- orthorhombic Al5AsSb4 [Imm2, #44]: PET-OMAD-S+D3(BJ) (machine-learned potential) bulk elastic modulus 57 GPa